We ran PBEsol on the point defect Ag_Ru in MgRuIn₂ [Cmcm] (1 in every 6 substituted) and found that its electronic density of states near the Fermi level (within about 0.4 eV) is 0.478 states/eV per atom.